Computed values

monoclinic HfO2 (P21/c), F replacing O neighboring Nb replacing Hf, charge -1, spin 1/2, on the O site with 3 Hf at a mean 2.08 Å, about C1 symmetry, nucleus: Hf with 6 O at 2.04 to 2.20 Å and 1 F at 2.22 Å, 3.58 Å from the atom with the most spin
functional: PBEsol on HSE06 geometries
remark: hardly checked against measurements for such a metal; this charge is never the stable one; the isotropic part lacks core polarization
isotropic ¹⁷⁷Hf hyperfine coupling a: 8.25 MHz
axial ¹⁷⁷Hf hyperfine coupling b (A∥ = a + 2b): 0.29 MHz

ordered Hf0.5Zr0.5O2 (Pc), Al replacing Hf neighboring Ta replacing Hf, polar orthorhombic phase, Hf and Zr in alternate (001) planes, charge -1, spin 1/2, about C1 symmetry, nucleus: Hf with 7 O at 2.04 to 2.26 Å, 3.78 Å from the atom with the most spin
functional: HSE06
remark: hardly checked against measurements for such a metal; the isotropic part lacks core polarization
isotropic ¹⁷⁷Hf hyperfine coupling a: 2.36 MHz
axial ¹⁷⁷Hf hyperfine coupling b (A∥ = a + 2b): 0.38 MHz